First-principles data

- solid solution of 40% Si in Ge grown at 900 °C and containing 10^17.2 B dopant atoms per cm³: VASP (PBEsol with hybrid band edges) (remark: an upper limit) log10 of the compensating charge density in cm⁻³ 12
- Ge, doped with 10^18.5 cm⁻³ Al, grown at 1100 °C: VASP (PBEsol) (remark: an upper limit) log10 of the compensating charge density in cm⁻³ 12
- Nb-doped WS2 (10^18 cm⁻³) grown at 900 °C with an anion share of 0.65: VASP (PBEsol) (remark: an upper limit) log10 of the compensating charge density in cm⁻³ 12
- aluminum-doped 4H-SiC with a doping concentration of 10^17.8 cm⁻³, grown at 1550 °C and anion share 1: HSE06 defect energies in mass action (remark: an upper limit) log10 of the compensating charge density in cm⁻³ 12
- Be-doped GaSb (10^18.85 cm⁻³) grown at 450 °C with an anion share of 0.5: our DFT code (r2SCAN) (remark: an upper limit) log10 of the compensating charge density in cm⁻³ 12
- hexagonal 4H-SiC grown at T = 1700 °C (anion share 1) and doped to 10^17.5 cm⁻³ with aluminum and to 10^17.2 cm⁻³ with tin: HSE06 defect energies in mass action (remark: an upper limit) log10 of the compensating charge density in cm⁻³ 12
- cubic AlN crystal with 10^15 magnesium atoms per cubic centimeter, grown at 1100 °C and anion share 0.8 in a hydrogen ambient of 10^−1 bar and subsequently heat-treated at 1100 °C: our DFT code (r2SCAN) (remark: hydrogen from H2 or its compound with the anion, whichever gives it the lower chemical potential; an upper limit) log10 of the compensating charge density in cm⁻³ 12
- Zn-doped GaAs (10^18 cm⁻³) grown at 520 °C with an anion share of 0.5: HSE (33% exact exchange) defect energies in mass action (remark: an upper limit) log10 of the compensating charge density in cm⁻³ 12
- SnSe doped to 10^19.03 cm⁻³ with sodium, grown at 300 °C in 10^−2 bar of hydrogen with the anion chemical potential a fraction 1 of the way from the anion-poor to the anion-rich limit, and subsequently annealed at 250 °C: our DFT code (r2SCAN) (remark: an upper limit) log10 of the compensating charge density in cm⁻³ 12
- MoS2–WS2 alloy (25% WS2) doped with Ta to 10^18.5 cm⁻³, grown at 1100 °C, anion share 0.6 and a hydrogen partial pressure of 10^−4 bar, with a post-growth anneal at 675 °C: our DFT code (r2SCAN) (remark: hydrogen from H2 or its compound with the anion, whichever gives it the lower chemical potential; an upper limit) log10 of the compensating charge density in cm⁻³ 12
- N-doped Cu2O (10^15 cm⁻³) grown at 780 °C with an anion share of 0.5: VASP (PBEsol with hybrid band edges) log10 of the compensating charge density in cm⁻³ 18.71
- SnO doped to 10^18.5 cm⁻³ with sodium, grown at 300 °C in 10^−2 bar of hydrogen with the anion chemical potential a fraction 1 of the way from the anion-poor to the anion-rich limit, and subsequently annealed at 250 °C: VASP (PBEsol) (remark: hydrogen from H2 or its compound with the anion, whichever gives it the lower chemical potential; an upper limit) log10 of the compensating charge density in cm⁻³ 12
- GeO2, doped with 10^15.2 cm⁻³ Al, grown at 800 °C with anion share 1 and 10^−1 bar of hydrogen, annealed at 750 °C: VASP (PBEsol) (remark: hydrogen from H2 or its compound with the anion, whichever gives it the lower chemical potential; an upper limit) log10 of the compensating charge density in cm⁻³ 12
- Nb-doped MoS2 (10^20.67 cm⁻³) grown at 1100 °C with an anion share of 0.95: VASP (PBEsol with hybrid band edges) (remark: an upper limit) log10 of the compensating charge density in cm⁻³ 12
- doped diamond (C) sample (dopant Be, dopant density 10^17.4/cm³, growth temp. 1100 °C): VASP (PBEsol) (remark: an upper limit) log10 of the compensating charge density in cm⁻³ 12
- MoS2–WS2 alloy (20% WS2) doped with Nb to 10^20.26 cm⁻³ and grown at 1100 °C at anion share 0.9: VASP (PBEsol with hybrid band edges) (remark: an upper limit) log10 of the compensating charge density in cm⁻³ 12
- InSe with 20% GaSe, doped with 10^16.7 cm⁻³ Cd, grown at 650 °C with anion share 1: VASP (PBEsol with hybrid band edges) log10 of the compensating charge density in cm⁻³ 17.1, solid solubility as log10(atoms/cm³) 17.68, solute supersaturation Δμ -0.270 eV
- WS2–MoS2 alloy (25% MoS2) doped with Nb to 10^17.5 cm⁻³ and grown at 1025 °C at anion share 1: VASP (PBEsol) (remark: an upper limit) log10 of the compensating charge density in cm⁻³ 12
- Be-doped BAs (10^19.3 cm⁻³) grown at 900 °C with an anion share of 1: our DFT code (r2SCAN) (remark: an upper limit) log10 of the compensating charge density in cm⁻³ 12
- CuGaSe2 with Li impurities at 10^19 cm⁻³, obtained under growth conditions of T = 600 °C, anion share 1 and Cu share 1: HSE (33% exact exchange) defect energies with mass action log10 of the compensating charge density in cm⁻³ 15.83, solute supersaturation Δμ -0.405 eV
- GaSb, doped with 10^18.83 cm⁻³ Zn, grown at 400 °C with anion share 0.6 and 10^−1 bar of hydrogen, annealed at 400 °C: VASP (PBEsol) (remark: an upper limit) log10 of the compensating charge density in cm⁻³ 12
- Nb-doped WSe2 (10^18 cm⁻³) grown at 600 °C with an anion share of 0.1: our DFT code (r2SCAN) (remark: an upper limit) log10 of the compensating charge density in cm⁻³ 12
- MoTe2, doped with 10^19.3 cm⁻³ Nb, grown at 800 °C with anion share 0.3: our DFT code (r2SCAN) (remark: an upper limit) log10 of the compensating charge density in cm⁻³ 12
- Cu-doped ZnTe (10^16.8 cm⁻³) grown at 600 °C with an anion share of 0.98: our DFT code (r2SCAN) (remark: an upper limit) log10 of the compensating charge density in cm⁻³ 12